{"formula": "α-Al2O3", "sg": "R-3c", "case": "Ca on Al's site next to Y on Al's site, charge 0, spin 1/2, about C1 symmetry, nucleus: Al with 6 O at 1.81 to 1.98 Å, 1.96 Å from the atom with the most spin", "xc": "PBEsol on HSE06 geometries", "remark": "the isotropic part lacks core polarization", "isotropic ²⁷Al HFCC [MHz]": -13.1, "²⁷Al anisotropic hyperfine constant b (A∥ = a + 2b) [MHz]": -0.52}
{"formula": "2H-aluminum nitride", "case": "Ca(Al)-Ge(Al) associate, charge +1, spin 1/2, about C1 symmetry, nucleus: Al with 4 N at 1.86 to 1.94 Å, 1.94 Å from the atom with the most spin", "xc": "r2SCAN on HSE06 geometries", "remark": "the isotropic part lacks core polarization", "isotropic ²⁷Al HFCC [MHz]": -21.3, "²⁷Al anisotropic hyperfine constant b (A∥ = a + 2b) [MHz]": 0.73}